LaPtAlSi2 (space group I4mm) by PET-OMAD-S (machine-learned potential) (remark: without LO-TO splitting) -> highest phonon wavenumber at q = 0 (without LO–TO splitting) 367 cm⁻¹
Fe3PtNi4 (space group I4/mmm), neutral vacant Fe site (VFe) (next to 2 Fe, 8 Ni and 2 Pt), 32-atom supercell by r2SCAN+rVV10 -> D(E) averaged from about 0.4 eV below to about 0.4 eV above EF 0.566 states/eV per atom, spin polarization near EF -50.89 %, net μ_spin per cell 47 μ_B, largest single-site spin moment (m_max) 3.233 μ_B
NaLiTe (space group P4/nmm), (100) surface, 13.4 Å film by DFT-HSE06 -> specific surface energy 0.39 J m-2
In7P3As4 (space group R3) by HISS -> calculated largest Eg near the Fermi energy 1.250 eV, calculated ε(lowest unoccupied) − ε(highest occupied) 1.250 eV
SrIn2I4 (space group C2/m), (100) surface, 12.2 Å film by r2SCAN+SOC -> E_vac − E_CBM 3.11 eV
FeCoPtNi (space group I-4m2) by MS-B86bl -> D(E) averaged from about 0.2 eV below to about 0.2 eV above EF 0.633 states/eV per atom, mean Fermi speed 3.787 10⁵ m/s, spin polarization near EF -48.58 %, largest single-site spin moment (m_max) 3.025 μ_B
Cu2SnP2 (space group P-3m1), (10-11) surface, 11.8 Å thick layer by DFT-PBEsol -> D(E) averaged from about 0.2 eV below to about 0.2 eV above EF 0.427 states/eV per atom
La2Rh4AgSb3 (space group P-4m2), Y substituting for La, 1 in 8 by DFT-r2SCAN -> D(E) averaged from about 0.4 eV below to about 0.4 eV above EF 0.568 states/eV per atom
HfTaS2Se2 (space group P3m1), P substituting for S (next to 3 Hf), 1 in 8 by r2SCAN+D3(BJ) -> D(E) averaged from about 0.4 eV below to about 0.4 eV above EF 0.350 states/eV per atom
BaZnSn (space group P63/mmc), (11-20) surface, 4.6 Å film by DFT-PBEsol -> E_vac − E_CBM 2.81 eV
Ti2GaN (space group P63/mmc) by DFT-PBEsol -> D(E) averaged from about 0.4 eV below to about 0.4 eV above EF 0.429 states/eV per atom
RuPt4NiGe4 (space group Amm2), neutral vacant Pt site (VPt) (site 2 of 2), pure-element reservoirs, 30-atom supercell by vdW-DF2 (remark: doubtful: it includes the strain energy of another functional's geometry) -> energy of formation -0.50 eV
Pb5S2SeTe2 (space group Imm2), Br-for-S substitution (BrS) (site 1 of 2), 25% Br doping by DFT-HSE06 -> calculated largest Eg near the Fermi energy 0.671 eV, calculated ε(lowest unoccupied) − ε(highest occupied) 0.000 eV
Al4TiGeO10 (space group Amm2), neutral Al vacancy (site 2 of 2), 48-atom cell by DFT-r2SCAN -> net μ_spin per cell 3 μ_B, largest single-site spin moment (m_max) 0.701 μ_B
MnBiSe2Br, (001)-cut slab, roughly 13 Å in thickness, outermost Bi sites occupied by As by DFT (LDA) -> workfunction 4.97 eV
Sr3Fe2GaO9 (space group P-3m1), Zn-for-Fe substitution (ZnFe), 1/6 substitution by DFT-r2SCAN -> substitution energy 2.20 eV
Ir, Ge on a lattice site (GeIr), 1/27 substitution by vdW-DF-cx -> D(E) averaged from about 0.4 eV below to about 0.4 eV above EF 0.941 states/eV per atom
Na4UO5 (space group I4/m), neutral vacant Na site (VNa), pure-element reservoirs, 40-atom supercell by SevenNet-0 (machine-learned potential) -> energy of formation 2.80 eV
YbAg2Si2 (space group I4/mmm), (100) surface, 8.3 Å thick layer by DFT-r2SCAN (remark: doubtful) -> D(E) averaged from about 0.2 eV below to about 0.2 eV above EF 1.303 states/eV per atom
AgCrO3F (space group C2/m) by r2SCAN+D3(BJ) -> cell volume per atom 13.9 Å^3/atom
Hf4NiAl (space group P4/mcc), (101) surface, 6.1 Å thick layer by DFT-HSE06 -> D(E) averaged from about 0.2 eV below to about 0.2 eV above EF 0.728 states/eV per atom
FrAuSe (space group Cmcm) by r2SCAN+D4 -> cell volume per atom 37.6 Å^3/atom
LiCd2AlSe4 (space group I-4), neutral Al vacancy, 40-atom cell by DFT-PBEsol -> calculated largest Eg near the Fermi energy 0.694 eV, calculated ε(lowest unoccupied) − ε(highest occupied) 0.000 eV
ZrTi4N2 (space group R-3m) by OFR2 -> D(E) averaged from about 0.4 eV below to about 0.4 eV above EF 0.912 states/eV per atom